Simulation summary

According to r2SCAN+rVV10, InP(110) + 20.4 F/nm² (adsorbed on the bare surface) (surface area of 1.47 nm² per cell) (remark: a rebuilt layer, which a real surface needn't reach; from a provisional projection) has an initial mean ICOHP of intact P–In backbonds, surface P later bonded to 4 added F of -5.07 eV and a post-modification mean ICOHP of surviving back bonds to In at surface P bonded to 4 added F of -3.98 eV.
According to rev-vdW-DF2 with HSE06 band edges, Mo on W's site in WO3 (P21/c) (with the pure elements as reservoirs) (remark: not checked against measurements) has an energy of defect formation with the Fermi level at the gap centre of 0.98 eV and an equilibrium charge state for a mid-gap Fermi level of 0.00 e.